DFT results

compound; case; functional; remark; initial-state ΔBE(Ga 1s) vs. the Ga mean in the defect-free film [eV]; Ga 1s binding energy shift without final-state effects, relative to the same atom in the absence of the defect [eV]
amorphous InGaZnO4; "Ga atom (bonded to 4 O; 3.11 Å from the defect) at interstitial H (charge -1; as a hydroxyl; nearest metals Zn at 2.4 Å, Ga at 2.5 Å, Ga at 2.7 Å, Zn at 2.9 Å and Zn at 2.9 Å)"; DFT-r2SCAN; "not checked against measurements; a learned potential made the glass; it may ionize in a larger cell; metals trap two of the electrons, and in HSE06 such forms are almost never as stable as charge +1; without the cell's charged background, about 0.2 eV higher per unit of positive charge; with the core hole its sign may differ"; -0.09; -0.02